Crystal & System & Functional & Lowest Ni–Cl bond order (Wiberg) & WBI_max(Ni–Cl) & Ni–O(water) Wiberg bond order \\
\hline
aqueous [NiCl3(H2O)3]⁻ ion & octahedral, triplet & ωB97M-V/SMD//B3LYP-D4 with no outer waters & 0.25 & 0.26 & 0.13 \\